First-principles data

1. rutile GeO2 (P42/mnm), neutral O vacancy, under -2% of biaxial strain in the (001) plane, 24-atom cell: GGA-PBE mean outward shift of the defect site's first shell of neighbours -0.058 Å, largest shift of a host atom 0.095 Å
2. GaB5As6 (No. 25), point defect Ga_As[0] (site 3 of 4), periodic cell with 24 atoms: r²SCAN mean outward shift of the defect site's first shell of neighbours 0.056 Å, largest shift of a host atom 0.069 Å
3. beta-zirconium monosilicide (No. 63), point defect V_Zr[0], periodic cell with 24 atoms: GGA-PBEsol mean outward shift of the defect site's first shell of neighbours -0.057 Å, largest shift of a host atom 0.092 Å
4. NbWSi4 (No. 12), point defect V_Si[0] (next to 2 Nb, 5 Si and 3 W), periodic cell with 36 atoms: GGA-PBE mean outward shift of the defect site's first shell of neighbours -0.021 Å, largest shift of a host atom 0.116 Å
5. WMoSe4 (No. 51), point defect V_Se[0] (next to 1 Mo and 2 W), periodic cell with 24 atoms: PBE+D3(BJ) mean outward shift of the defect site's first shell of neighbours -0.066 Å, largest shift of a host atom 0.081 Å
6. Cd2ZnSe2Te (No. 8), point defect V_Se[0] (next to 1 Cd and 3 Zn), periodic cell with 36 atoms: GGA-PBEsol mean outward shift of the defect site's first shell of neighbours 0.042 Å, largest shift of a host atom 1.124 Å
7. Mg3ZnO4 (No. 166), point defect V_O[0] (next to 3 Mg and 3 Zn), periodic cell with 32 atoms: GGA-PBEsol mean outward shift of the defect site's first shell of neighbours -0.040 Å, largest shift of a host atom 0.131 Å
8. A15-type V3Ge, point defect v_Ge[0], periodic cell with 32 atoms: LDA mean outward shift of the defect site's first shell of neighbours -0.006 Å, largest shift of a host atom 0.026 Å
9. Li2Cu2SeTe (No. 99), point defect V_Te[0], periodic cell with 24 atoms: r²SCAN mean outward shift of the defect site's first shell of neighbours -0.125 Å, largest shift of a host atom 0.293 Å
10. AlHf2VO8 (I-4), neutral Hf vacancy (site 1 of 2), 24-atom cell: GGA-PBE mean outward shift of the defect site's first shell of neighbours 0.194 Å, largest shift of a host atom 0.531 Å
11. NbMoN2 (Pmm2), neutral Nb-on-Mo antisite, 32-atom cell: r²SCAN mean outward shift of the defect site's first shell of neighbours 0.005 Å, largest shift of a host atom 0.017 Å
12. Ba2ScTaO6 (No. 123), point defect Sc_Ba[0], periodic cell with 30 atoms: GGA-PBE mean outward shift of the defect site's first shell of neighbours -0.060 Å, largest shift of a host atom 0.384 Å
13. HfO2 (P42/nmc), neutral Hf vacancy, under +1% of biaxial strain in the (001) plane, 24-atom cell: GGA-PBE mean outward shift of the defect site's first shell of neighbours 0.124 Å, largest shift of a host atom 0.203 Å
14. 2H-tungsten ditelluride, point defect V_Te[0], (0001)-oriented, in-plane biaxial strain of -1.5%, supercell size 24 atoms: rev-vdW-DF2 mean outward shift of the defect site's first shell of neighbours -0.195 Å, largest shift of a host atom 0.245 Å
15. Li2SrHfGe2 (P-62m), neutral Ge-on-Li antisite, 36-atom cell: GGA-PBE mean outward shift of the defect site's first shell of neighbours 0.039 Å, largest shift of a host atom 0.167 Å
16. Zr2CN (P4/mmm), neutral N vacancy (site 2 of 2), 48-atom cell: GGA-PBE mean outward shift of the defect site's first shell of neighbours 0.070 Å, largest shift of a host atom 0.083 Å